GGA-PBEsol run on BeAg2SnSe4(100) (I-4, #82), 14.7 Å film finished: surface energy = 0.66 J/m2
GGA-PBEsol run on Cu2Al3(11-20) (P-3m1, #164), 4.1 Å film finished: surface energy = 1.17 J/m2
GGA-PBEsol run on RhAsS(001) (P213, #198), 8.6 Å film finished: surface energy = 1.33 J/m2
r²SCAN+rVV10 run on Mo2RhNi (Pmmm), (110) surface, 11.0 Å film finished: surface energy = 2.95 J/m2